First-principles data

According to PBEsol, IrIn2 (space group P4/mmm) has a K0 of 113 GPa. At the SG4 level, MoTaV2Ge2 (space group P4mm) shows an enthalpy of formation of -0.34 eV per atom. According to TASK, LiNbIrIn (space group F-43m) has an average electron effective mass of 0.31 m0. At the r2SCAN level, Al5PAs3Sb (space group R3m) shows a density of 3.602 g/cc, an average nearest-neighbor distance of 2.454 Å, a unit-cell parameter a of 4.055 Å, a cell parameter along the c axis of 49.77 Å and an average Al-site bond length (4 nearest neighbors) of 2.487 Å. At the WC level, ZnIr2Y3 (space group #123) (remark: doubtful) shows a near-Fermi-level density of states (DOS, window half-width ≈ 0.2 eV) of 0.562 states/eV per atom. At the optB88-vdW level, ZnAu2SiTe4 (space group #121) shows a mean atomic volume of 30.9 Å³/atom. At the MACE-MPA-0 (machine-learned potential) level, BeCd4Te5 (space group #160) (-1% uniaxial strain along [0001]) shows a mean atomic volume of 33.6 Å³/atom. According to PET-OMat-S (machine-learned potential), AlCo3W2 (space group #65) (remark: without LO-TO splitting) has a highest Γ-point phonon frequency of 420 cm⁻¹. According to rVV10, ordered Al0.75In0.25OCl (space group #42) has an enthalpy of formation of -2.26 eV per atom. According to PBEsol, BiCuAg (space group #12) (remark: without LO-TO splitting) has a highest Γ-point phonon frequency of 183 cm⁻¹. At the rVV10 level, montroydite (mercuric oxide) (space group #62) (+2.25% shear strain between [100] and [001]) shows a strain energy of 0.225 meV per atom and a σ_shear of 0.188 GPa. At the optB88-vdW level, ordered TiMoS2.5Se1.5 (space group #156) shows a near-Fermi-level density of states (DOS, window half-width ≈ 0.4 eV) of 0.290 states/eV per atom. At the PBEsol level, Co5MnP (space group #123) shows a K0 of 257 GPa. According to r²SCAN+D3(BJ), FeO4 (space group #121) (at 6 GPa) has a mean atomic volume of 10.9 Å³/atom. At the PET-OMAD-S (machine-learned potential) level, InAlSe2 (space group R3m) shows an enthalpy of formation of -0.61 eV per atom. At the PET-OMat-S (machine-learned potential) level, calcium triphosphide (space group #12) shows a mean atomic volume of 20.7 Å³/atom. At the PBEsol level, Zr4CN3 (space group #164) shows a mean atomic volume of 12.0 Å³/atom. In the lab, unstrained WO3 (P21/c) shows a smallest direct gap of 3.5 eV (direct optical gap, photoelectrochemical). At the LDA level, monoclinic tungsten trioxide (space group #14) (+1% uniaxial strain along [010]) (remark: doubtful: the cells may differ in a second way, such as a distortion that only some of them made, so their differences needn't come from the stated change) shows a calculated minimum vertical band gap of 1.204 eV. At the PBEsol level, NbScSe4 (space group #13) shows a Debye temperature (elastic) of 288.3 K. At the rev-vdW-DF2 level, Pt2Mo (space group #139) shows an enthalpy of formation of -0.22 eV per atom. According to vdW-DF3-opt1, NiPtW (space group #107) has a near-Fermi-level density of states (DOS, window half-width ≈ 0.2 eV) of 0.880 states/eV per atom and a mean magnitude of the group velocity on the Fermi surface of 3.716 10⁵ m/s. According to HSE06, PtNb (space group #10) has a mean atomic volume of 16.0 Å³/atom. According to PBEsol, In2AgAsS2 (space group #119) has a mean atomic volume of 25.3 Å³/atom. At the TM level, ZnPtHf4 (space group #65) shows a near-Fermi-level density of states (DOS, window half-width ≈ 0.2 eV) of 0.632 states/eV per atom. At the DD-r²SCANH level, Cs2PdSe2 (space group Immm) (on the lattice of Cs2PdS2) shows a calculated electronic band gap of 2.05 eV. According to optB86b-vdW, YNiHgSi2 (space group I-4m2) has a mean atomic volume of 17.3 Å³/atom. According to r²SCAN+D3(BJ), cubic cadmium sulfide (space group #216) (-1% uniaxial strain along [001]) has a strain energy of 0.215 meV per atom and a uniaxial tensile stress (negative in compression) of -0.239 GPa. According to MS-PBEl, Ir2CaGe2 (space group #139) (remark: doubtful: it includes the strain energy of another functional's geometry) has an enthalpy of formation of -0.66 eV per atom. At the HSE06+D3(BJ) level, 2H-VTe2 (space group P63/mmc) (remark: without LO-TO splitting) shows a highest Γ-point phonon frequency of 334 cm⁻¹. According to HSE06, AgCu3LuMg (space group #160) (on the lattice of MgScCu3Ag) has a lowest zone-centre optic mode frequency (negative when imaginary) of 86.42 cm⁻¹. At the HSE06+BSE level, lanthanum lutetium oxide (space group #187) shows an index of refraction n at a wavelength of 589 nm accounting for electron-hole attraction of 1.952. In the lab, SrAl2O4 (P21) shows a refractive index of 1.649 (at 589 nm, least principal value). At the PBEsol level, strontium aluminate (space group #11) shows an average high-frequency dielectric constant of 3.352 and a n_avg (long-wavelength limit, mean over directions) of 1.831.